Simulation summary

According to r2SCAN on r2SCAN+rVV10 geometries, intact adsorbed H2O on amorphous HfO2 with 6.7 F atoms/nm² (surface coverage 0.84 nm⁻²) (remark: one small patch, and a learned potential made the glass; the surface is metastable, as it has a lower form; a bond of the surface opens) has a vacuum-level shift upon adsorption (vs. the adsorbate-free surface) of -0.23 eV. According to ωB97M-V//r2SCAN+rVV10, the reaction Al(dmae)2* + F* + Hdmae(g) → Al(dmae)3* + HF(g) (dmae = 2-dimethylaminoethoxide) at a top Al atom (originally bonded to 3 F and 3 O) on fluorinated α-Al2O3(0001) with 10.2×10¹⁴ F/cm² (for a reconstructed variant of the surface, lateral cell area 1.37 nm²) (remark: not checked against measurements; the surface has many rebuilt forms, and lower ones may exist) has a ΔE_uptake of the ligand of -0.36 eV. At the r2SCAN+rVV10 level, GaN (wurtzite), Ca content 25% and Nb content 12.5% of cation sites (fully relaxed, single Ga30Ca12Nb6N48 SQS) shows a density ρ of 4.996 g/cm³, an effective polar phonon frequency for E ⊥ c of 456 cm-1 and an effective polar optical phonon frequency parallel to the c axis of 385 cm-1. According to HSE06, substitutional Al on the Hf site in an a-HfO2/a-SiO2 stack between TiN(001) electrodes with an excess of 1.7 O per nm² (5.8 Å from the electrode's outer plane at interface 1 (with the amorphous HfO2), in the amorphous HfO2, at a site bonded to 7 O, 8.6×10¹³ per cm²) (remark: one site in one model; includes a wider rearrangement of the stack; a hybrid's energy for a metal is a doubtful reference; not checked against measurements) has a ΔH_f at the electrode Fermi level vs. fcc Al and hcp Hf of 1.27 eV. At the r2SCAN level, a Si vacancy near the interface of pseudomorphic Si on Si0.75Ge0.25(001) (7.6 Å into Si0.75Ge0.25 from interface 1, local environment 1 Ge + 3 Si) (remark: one site in one model; a broken-symmetry spin state; the same calculation in HSE06 missed its lab check) shows an E_t − E_v (0/-1), Si0.75Ge0.25 of 0.34 eV. According to r2SCAN+rVV10, the band of the torsion of CH3 bonded to N (mixed with the skeletal bend at Hf bonded to three N and O; skeletal bend at N bonded to two C and Hf; one mode per cell) at the reacting site after the step Al-O-H* + Hf(NMe2)4 → Al-O-Hf(NMe2)3* + HNMe2 (earlier: AlMe3 monomer binds at O-H and loses Me as CH4, then H2O replaces the grafted group's Me with OH, releasing CH4 (twice)) on hydroxylated (101) face of α-cristobalite SiO2 with 4.9 OH nm⁻² present as single silanols (cell covering 1.6 square nanometres) (remark: the product may have lower forms; less sure, as it couples to atoms that were held) has a fraction of the band's vibrational character from the assigned motion of 30 %. According to RPBE, In diffusion along the (10-11)[1-210] symmetric tilt grain boundary in hcp Ru (remark: the same calculation in r2SCAN missed its lab check) has an energy barrier for migration along [1-210] of the pair formed by In on a Ru site and a Ru vacancy of 2.10 eV and an energy barrier for migration along [10-1-2] of the pair formed by In on a Ru site and a Ru vacancy of 2.79 eV. According to r2SCAN, cadmium at the aluminum position (Cd_Al) in CuAl2 in I4/mcm (remark: not checked against measurements) has a solution energy of Cd relative to bulk Cd and bulk Al of 0.78 eV.